Calculated properties

According to PBEsol, the (110) face of zinc-blende SiGe (H-passivated thin film, t = 11.8 Å) has a surface energy referenced to the bulk and molecular H₂ of 0.244 J/m².